Simulation summary

Q: What does DFT-r2SCAN give for Al3CuIrRhHf3 [P-6]?
A: The optical reflectivity R at 450 nm is 53 %, the optical reflectivity R at 550 nm is 54 %, the optical reflectivity R at 633 nm is 58 % and the optical reflectivity R at 650 nm is 59 %.

Q: What does DFT-r2SCAN give for Sc2Ag4In3 [P-3m1]?
A: The optical reflectivity R at 450 nm is 52 %, the optical reflectivity R at 550 nm is 56 %, the optical reflectivity R at 633 nm is 56 % and the optical reflectivity R at 650 nm is 57 %.

Q: What does DFT-r2SCAN give for GaAgCa3 [Cmcm]?
A: The optical reflectivity R at 450 nm is 42 %, the optical reflectivity R at 550 nm is 64 %, the optical reflectivity R at 633 nm is 70 % and the optical reflectivity R at 650 nm is 72 %.

Q: What does DFT-r2SCAN give for CaIn5O8 [F-43m]?
A: The optical reflectivity R at 450 nm is 6 %, the optical reflectivity R at 550 nm is 3 %, the optical reflectivity R at 633 nm is 6 % and the optical reflectivity R at 650 nm is 8 %.

Task: estimate the DFT-r2SCAN result for SnAg [P6_3/mmc].
Answer: optical reflectivity R at 450 nm 81 %, optical reflectivity R at 550 nm 85 %, optical reflectivity R at 633 nm 85 % and optical reflectivity R at 650 nm 85 %

Q: What does DFT-r2SCAN give for ZnRh4Zr5 [P4/mmm]?
A: The optical reflectivity R at 450 nm is 37 %, the optical reflectivity R at 550 nm is 51 %, the optical reflectivity R at 633 nm is 59 % and the optical reflectivity R at 650 nm is 59 %.

Task: estimate the DFT-r2SCAN result for Co2Mn4GeSi [P-4m2].
Answer: optical reflectivity R at 450 nm 52 %, optical reflectivity R at 550 nm 55 %, optical reflectivity R at 633 nm 56 % and optical reflectivity R at 650 nm 57 %

Task: estimate the r²SCAN+rVV10 result for Y4GeSbSe2 [P2/m].
Answer: optical reflectivity R at 450 nm 33 %, optical reflectivity R at 550 nm 33 %, optical reflectivity R at 633 nm 35 % and optical reflectivity R at 650 nm 35 %

Q: What does DFT-r2SCAN give for Al5Ir4Fe [P4/mmm]?
A: The optical reflectivity R at 450 nm is 40 %, the optical reflectivity R at 550 nm is 45 %, the optical reflectivity R at 633 nm is 46 % and the optical reflectivity R at 650 nm is 47 %.

Q: What does DFT-r2SCAN give for Ga3ZnIr4La2 [P-4m2]?
A: The optical reflectivity R at 450 nm is 57 %, the optical reflectivity R at 550 nm is 54 %, the optical reflectivity R at 633 nm is 55 % and the optical reflectivity R at 650 nm is 56 %.

Task: estimate the DFT-r2SCAN result for Pd2SrBa2 [Immm].
Answer: optical reflectivity R at 450 nm 44 %, optical reflectivity R at 550 nm 40 %, optical reflectivity R at 633 nm 43 % and optical reflectivity R at 650 nm 44 %

Q: What does DFT-r2SCAN give for niccolite (nickel arsenide)?
A: The optical reflectivity R at 450 nm is 44 %, the optical reflectivity R at 550 nm is 63 %, the optical reflectivity R at 633 nm is 67 % and the optical reflectivity R at 650 nm is 67 %.

Task: estimate the r²SCAN+rVV10 result for YSr4Te5 [I4/m].
Answer: optical reflectivity R at 450 nm 23 %, optical reflectivity R at 550 nm 17 %, optical reflectivity R at 633 nm 14 % and optical reflectivity R at 650 nm 14 %

Task: estimate the DFT-r2SCAN result for La3Ge4 [Immm].
Answer: optical reflectivity R at 450 nm 47 %, optical reflectivity R at 550 nm 41 %, optical reflectivity R at 633 nm 42 % and optical reflectivity R at 650 nm 43 %

Task: estimate the DFT-r2SCAN result for Nb5SrO8 [P4/m].
Answer: optical reflectivity R at 450 nm 40 %, optical reflectivity R at 550 nm 41 %, optical reflectivity R at 633 nm 37 % and optical reflectivity R at 650 nm 36 %

Q: What does DFT-r2SCAN give for CaMgAl [Pmmn]?
A: The optical reflectivity R at 450 nm is 52 %, the optical reflectivity R at 550 nm is 68 %, the optical reflectivity R at 633 nm is 75 % and the optical reflectivity R at 650 nm is 75 %.

Task: estimate the DFT-r2SCAN result for AgLa [Pnma].
Answer: optical reflectivity R at 450 nm 46 %, optical reflectivity R at 550 nm 54 %, optical reflectivity R at 633 nm 63 % and optical reflectivity R at 650 nm 64 %

Task: estimate the DFT-r2SCAN result for SnPdSc [P-62m].
Answer: optical reflectivity R at 450 nm 48 %, optical reflectivity R at 550 nm 52 %, optical reflectivity R at 633 nm 50 % and optical reflectivity R at 650 nm 51 %

Task: estimate the DFT-r2SCAN result for Hf4C3N [Pm-3m].
Answer: optical reflectivity R at 450 nm 33 %, optical reflectivity R at 550 nm 33 %, optical reflectivity R at 633 nm 34 % and optical reflectivity R at 650 nm 35 %

Task: estimate the DFT-r2SCAN result for Zn8La2Ca [Immm].
Answer: optical reflectivity R at 450 nm 57 %, optical reflectivity R at 550 nm 61 %, optical reflectivity R at 633 nm 62 % and optical reflectivity R at 650 nm 63 %

Task: estimate the DFT-r2SCAN result for TiZnAl2 [P4/mmm].
Answer: optical reflectivity R at 450 nm 48 %, optical reflectivity R at 550 nm 55 %, optical reflectivity R at 633 nm 50 % and optical reflectivity R at 650 nm 50 %

Q: What does DFT-r2SCAN give for Ti6Ge5 [Ibam]?
A: The optical reflectivity R at 450 nm is 47 %, the optical reflectivity R at 550 nm is 50 %, the optical reflectivity R at 633 nm is 52 % and the optical reflectivity R at 650 nm is 52 %.

Q: What does DFT-r2SCAN give for Zr4SiC2S [P-6m2]?
A: The optical reflectivity R at 450 nm is 43 %, the optical reflectivity R at 550 nm is 46 %, the optical reflectivity R at 633 nm is 54 % and the optical reflectivity R at 650 nm is 55 %.

Q: What does DFT-r2SCAN give for AuPtY2 [Amm2]?
A: The optical reflectivity R at 450 nm is 43 %, the optical reflectivity R at 550 nm is 43 %, the optical reflectivity R at 633 nm is 56 % and the optical reflectivity R at 650 nm is 58 %.

Task: estimate the DFT-r2SCAN result for Zr2GaSrN4 [Cmcm].
Answer: optical reflectivity R at 450 nm 23 %, optical reflectivity R at 550 nm 26 %, optical reflectivity R at 633 nm 21 % and optical reflectivity R at 650 nm 21 %

Task: estimate the DFT-r2SCAN result for AlMnRu2 [P4/mmm].
Answer: optical reflectivity R at 450 nm 50 %, optical reflectivity R at 550 nm 52 %, optical reflectivity R at 633 nm 54 % and optical reflectivity R at 650 nm 55 %

Task: estimate the DFT-r2SCAN result for Pt2CaSr [P-6m2].
Answer: optical reflectivity R at 450 nm 35 %, optical reflectivity R at 550 nm 27 %, optical reflectivity R at 633 nm 37 % and optical reflectivity R at 650 nm 40 %

Task: estimate the DFT-r2SCAN result for ZnCuP [R3m].
Answer: optical reflectivity R at 450 nm 46 %, optical reflectivity R at 550 nm 40 %, optical reflectivity R at 633 nm 37 % and optical reflectivity R at 650 nm 37 %

Task: estimate the DFT-r2SCAN result for GaZn11Sc [C2/m].
Answer: optical reflectivity R at 450 nm 71 %, optical reflectivity R at 550 nm 69 %, optical reflectivity R at 633 nm 66 % and optical reflectivity R at 650 nm 65 %

Q: What does DFT-r2SCAN give for Ag2AuZn2 [C2/m]?
A: The optical reflectivity R at 450 nm is 57 %, the optical reflectivity R at 550 nm is 77 %, the optical reflectivity R at 633 nm is 83 % and the optical reflectivity R at 650 nm is 85 %.

Q: What does DFT-r2SCAN give for GaMg5Y6 [Cmmm]?
A: The optical reflectivity R at 450 nm is 53 %, the optical reflectivity R at 550 nm is 54 %, the optical reflectivity R at 633 nm is 55 % and the optical reflectivity R at 650 nm is 55 %.

Task: estimate the DFT-r2SCAN result for Ni2Mg5Sr [Immm].
Answer: optical reflectivity R at 450 nm 71 %, optical reflectivity R at 550 nm 67 %, optical reflectivity R at 633 nm 62 % and optical reflectivity R at 650 nm 61 %